Compound & Symmetry & System & Method & Specific surface energy [J/m^2] \\
\hline
Sc3Ti3N5 & Pmmm & (103) surface & DFT (r2SCAN) & 1.5 \\